In2Si (Fm-3m) | r2SCAN | calculated energy gap: 0.0 eV
Ca2Cu5Co4AuGe4O24 (P2/m) | r2SCAN | calculated energy gap: 0.2 eV
MnFe3B2 (Amm2) | r2SCAN | calculated energy gap: 0.0 eV
ZrNpO4 (I41/amd) | HSE06 | calculated energy gap: 3.2 eV
Bi2InNaCs2 (Ibam) | HSEsol | calculated energy gap: 0.8 eV
Mn4BaF12 (P4/mmm) | HSE06 | calculated energy gap: 0.0 eV
CuCrZrS4 (P4122) | HSE06 | calculated energy gap: 1.1 eV
SnNiO3 (R3c) | r2SCAN+U | calculated energy gap: 2.0 eV
anhydrite (CaSO4) (Cmcm) | DD-r2SCANH | calculated energy gap: 10.5 eV
V2MnS3 (R-3c) | r2SCAN | calculated energy gap: 1.4 eV
InBiBa2O6 (Fm-3m) | HSE06 | calculated energy gap: 0.9 eV
CdNa4OF4 (I4/mmm) | GW (G₀W₀@HSE06) | calculated energy gap: 2.4 eV
Ni3Cu2S4 (P-3m1) | r2SCAN+rVV10 | calculated energy gap: 0.2 eV
TeS2 (P2) | r2SCAN+rVV10 | calculated energy gap: 1.4 eV
BiPtTiO6 (P312) | r2SCAN+rVV10 | calculated energy gap: 0.7 eV
Ta2FeMnBiSr3O12 (Cc) | HSE06 | calculated energy gap: 2.1 eV